At the HSE06 level, Cu3Ti (Fm-3m) shows a density of states within about 0.2 eV of the Fermi energy of 0.610 states/eV per atom and an average Fermi velocity of 4.427 10⁵ m/s.
At the LDA level, ordered Al0.5Ga0.5P (P-4m2) (1 + 1 superlattice) shows a mean atomic volume of 20.1 A^3/atom.
At the MS1 level, K2NaAgF6 (Fm-3m) (remark: doubtful: a missing or small moment may come from starting with too little spin, or none) shows a density of states within about 0.2 eV of the Fermi energy of 0.914 states/eV per atom.
At the rVV10 level, BiSbSTe2 (Cm) (+2% uniaxial strain along [010], other dimensions held) (remark: without LO-TO splitting) shows a top zone-centre optical mode of 196 cm⁻¹.
According to optB88-vdW, Sn3PbSi2 (Imm2) has a heat of formation of 0.23 eV/atom.
According to LDA, InScO3 (R3c) has an elastic constant C33 of 244.0 GPa, an elastic constant C44 of 76.03 GPa, a Poisson's ratio νH in the Hill approximation of 0.327, a longitudinal sound velocity vl (polycrystalline) of 7.020 km/s, a polycrystalline transverse sound velocity of 3.559 km/s and a θD from the mean sound velocity of 522.5 K.
At the HSE06 level, MgZn2N2 (P-3m1) (+2% biaxial strain in the (0001) plane, other dimensions held) shows a calculated smallest direct gap of 1.326 eV.
According to HSE06, Sc2InGaN4 (Pm) has a mean atomic volume of 13.8 A^3/atom.